Simulation summary

According to r²SCAN+rVV10, the ZrN(100) surface carrying 14.3 adsorbed sulfur atoms per nm², with no adsorbates beforehand (lateral cell area of 0.84 nm²) (remark: a rebuilt layer, which a real surface needn't reach; from a provisional projection; its electronic state is in doubt; the slab may be too thin) has a mean ICOHP of the intact back bonds to N before the modification (lifted surface Zr bonded to 4 S of the added atoms) of -3.58 eV and a mean ICOHP of the intact back bonds to N after the modification (lifted surface Zr bonded to 4 S of the added atoms) of -5.02 eV.